InGaZnO<sub>4</sub> with an amorphous structure, H atom (neighbours Ga at 1.66 Å (which has 3 O), Zn at 1.86 Å (3 O); nearest O at 2.74 and 2.77 Å) at an O vacancy holding one H (charge +1; as H on metal; the missing O was bonded to 1 In, 1 Ga and 1 Zn; nearest metals Ga at 2.0 Å, Zn at 2.0 Å, In at 2.5 Å, Zn at 3.2 Å and In at 3.4 Å) | HSE06 on r2SCAN geometries (remark: such values missed their lab check, which had only other elements; a learned potential made the glass) | quadrupole coupling C_Q of ²H 0.051 MHz | field-gradient asymmetry η 0.54